We ran r²SCAN+U on orthorhombic CrSbO$_4$ in Cmmm, #65 and found that its crystal density is 6.09 g/cc and its energy above the convex hull of competing phases is 10 meV/atom. When cubic SmTe in Pm$\bar{3}$m, #221 is calculated with HSE06, the crystal density is 8.22 g/cc. Experiment gives SmTe (NaCl type, Fm-3m) a density of 6.4391 g/cm³ (powder, 300 K, X-ray diffraction). We ran r²SCAN on Al4GeO8 in C2/m and found that its crystal density is 3.99 g/cc, its energy above the convex hull of competing phases is 13 meV/atom and its energy of cohesion is 6.10 eV/atom. In the lab, Al4GeO8 (phase not stated) shows a density of 3.63 g/cm³. We ran r²SCAN+rVV10 on orthorhombic CaSc$_2$S$_4$ in Pnma, #62 and found that its crystal density is 2.98 g/cc, its energy above the convex hull of competing phases is -12 meV/atom and its energy of cohesion is 5.58 eV/atom. When triclinic Cu$_2$Ta$_2$O$_7$ in P$\bar{1}$, #2 is calculated with r²SCAN+U, the crystal density is 6.94 g/cc and the energy above the convex hull of competing phases is 93 meV/atom. We ran r²SCAN+rVV10 on hexagonal W$_2$N in P6$_3$/mmc, #194 and found that its crystal density is 17.55 g/cc, its energy above the convex hull of competing phases is 56 meV/atom, its energy of cohesion is 7.48 eV/atom and its DOS at the Fermi level is 0.53 per eV per atom. When W2N (cubic, Fm-3m) is measured, the density is 17.7 g/cm³. We ran r²SCAN on breathing pyrochlore CuInCr$_4$S$_8$ and found that its crystal density is 4.18 g/cc, its energy above the convex hull of competing phases is -42 meV/atom and its energy of cohesion is 4.11 eV/atom. We ran r²SCAN+U on cubic Sr$_4$MnTi$_3$O$_{12}$ in Im$\bar{3}$m, #229 and found that its crystal density is 5.26 g/cc and its energy above the convex hull of competing phases is 3 meV/atom.